Computed values

We ran r²SCAN on Sr3Al2SnSi (space group Imm2) and found that its C44 is 24.5 GPa, its C55 is 29.3 GPa and its C66 is 33.7 GPa.